First-principles data

r²SCAN+rVV10 gives BiHg₂I₂ (P-1, #2) an atomic volume of 36.0 Å³ per atom.
a search for surface states (r²SCAN) predicts that Pb₂ZrTiO₆ (PZT 50/50) (P4mm, #99) (face: (1 1 0)) (remark: may differ on a face or cut of like energy) has a theoretical band gap at the surface of 2.80 eV.
DFT-r2SCAN gives Pt₃Te₂ (R32, #155) a v_F (rms) of 5.85 10⁵ m/s, a ħω_p,a of 3.71 eV, a b-axis plasma energy ħω_p of 3.71 eV and a c-axis plasma frequency of 3.75 eV.
DFT-r2SCAN gives Re₂C (P6₃/mmc, #194) a formation enthalpy of -0.09 eV per atom.
PBEsol with the coupling to phonons predicts that YRhGa (Pnma, #62) has a γ of 6.83 mJ/(mol K²).
DFT-r2SCAN predicts that the (001) V₈Ni surface (I4/mmm, #139) (NM calculation) has a surface energy σ of 2.98 J m-2.
DFT-r2SCAN gives Ti8C2N3 (C2/m) a formation enthalpy of -1.32 eV per atom.
DFT-r2SCAN predicts that Ni5SnAs2 (I4/mmm) has a formation enthalpy of -0.14 eV per atom.
Boltzmann equation in PET-MAD, on a structure that the potential relaxed and DFT didn't gives CdSnAsP (I2₁2₁2₁, #24) (temperature: 300) an average lattice thermal conductivity at 300 K from the Boltzmann transport equation with a machine-learned potential of 11.62 W/(m K), a lattice thermal conductivity (LTC) along the highest-LTC direction, MLFF-based BTE, 300 K of 11.95 W/(m K), a κ_L along the lowest-κ direction at 300 K (MLIP, BTE) of 11.42 W/(m K), a κ_ph anisotropy ratio (max/min, 300 K, MLFF + BTE) of 1.05, a directionally averaged lattice thermal conductivity κ_L of the isotopically pure crystal at 300 K from the phonon BTE with an ML potential of 11.85 W/(m K) and a mode-averaged relative phonon linewidth ⟨Γ/ω⟩ (MLFF + BTE, 300 K) of 1.16 %.
r²SCAN+rVV10, from the optical spectrum gives MnFeGa₂ (I4/mmm, #139) a conduction-electron plasma energy of 3.31 eV.
DFT-r2SCAN gives rhombohedral K₂Sn₂O₃ a formation enthalpy of -1.58 eV per atom.
DFT-r2SCAN predicts that Ti₂Ta₂In (I4/mmm, #139) has a formation enthalpy of -0.15 eV per atom.
phonons at Γ and the response to a field (r²SCAN+rVV10) gives Cs₂TeSe₃ (P2₁/c, #14) a relative permittivity ε_r (static, AMSET input) of 6.4 and a polar phonon effective energy ħω_eff of 12 meV.
DFT-HSE06 gives BaSc₂Se₄ (Fd-3m, #227) a theoretical E_g (direct) of 2.68 eV.
DFT-r2SCAN predicts that Ba₄Hf₃TiO₁₂ (P4/mmm, #123) has an atomic volume of 14.1 Å³ per atom.
DFT-r2SCAN predicts that Li₆Au₃Tl (P2₁/m, #11) has a theoretical band gap of 0.00 eV.